First-principles data

DFT (LDA) gives the (001) surface of scheelite SrWO4 [I41/a] (5.9 Å film) an EA of 2.71 eV.
DFT-PBEsol gives the AlBNAs (11-20) surface [R3m, rhombohedral] (thickness t = 4.9 Å) an EA of 4.57 eV.
PBE+D3 predicts that a sheet of BiSbSeTe2 [Pm] (1 layer) (remark: doubtful) has an EA of 4.16 eV.
AM05 gives the β-trisilicon tetranitride (0001) surface [P63/m, hexagonal] (thickness t = 7.3 Å) an EA of 3.86 eV. Experiment gives Si3N4 (amorphous) an electron affinity of 2 eV.
DFT-PBEsol predicts that the (010) face of baddeleyite (zirconium(IV) oxide) (thickness t = 10.4 Å) has an EA of 1.54 eV. As measured, ZrO2 (phase not stated) has an electron affinity of 2.4 eV.
PBEsol+D3(BJ) predicts that a 2D sheet of Bi2S2Se (remark: doubtful) has an EA of 4.94 eV.
PBE+D3(BJ) predicts that a sheet of W3S5Te [Cm] (2 layers) (remark: doubtful) has an EA of 3.44 eV.
B3LYP+D3(BJ)-ATM predicts that the (0001) surface of ilmenite-type LiNbO3 [R-3] (18.9 Å film) has an EA of 2.15 eV. Experimentally, LiNbO3 (R3c) has an electron affinity of 1.5 eV.
DFT-PBE predicts that the LiNbO3-type lithium metatantalate (11-20) surface (thickness t = 5.1 Å) has an EA of 2.39 eV.
r2SCAN+D3(BJ) gives a 2D sheet of paraguanajuatite (dibismuth triselenide) (1L) an EA of 4.96 eV.
PBE0@PBE gives the ordered Ca0.5Sr0.5O2 (100) surface [I422, tetragonal] (thickness t = 7.3 Å) an EA of 0.69 eV.
DFT (LDA) gives the ordered Mg0.5Zn0.5Se (11-20) surface [P3m1, trigonal] (thickness t = 8.2 Å) an EA of 3.99 eV.